Q: What does r²SCAN+rVV10//rev-vdW-DF2 give for the reaction SiHCl3* → SiHCl2* + Cl* on Co/Si-terminated CoSi(100) precovered with 8.5 Cl per nm² (1.17 nm² cell) (remark: the same calculation in rev-vdW-DF2 missed its lab check on clean surfaces' barriers; the surface itself rearranges; the layer rearranges into a higher form than its reference, and a lower one may exist; the energy of spin polarization is rev-vdW-DF2's; the saddle has no imaginary mode on a rigid slab; the slab's lower magnetic state isn't used)?
A: The reverse barrier referenced to the products adsorbed separately is 0.43 eV.